First-principles data

compound, symmetry, functional, density of states within about 0.4 eV of the Fermi level [states/eV per atom], spin polarisation near the Fermi level [%], shear modulus (Hill average) [GPa], Young's modulus (Hill average) [GPa], highest zone-centre vibration of the computed cell [cm⁻¹], largest spin moment on one atom [μB]
monoclinic Ba₂Mn₂Ni₂Sb₃As, "C2, no. 5", GGA-PBEsol, 0.663, -1.49, 23.05, 60.36, 267.2, 3.129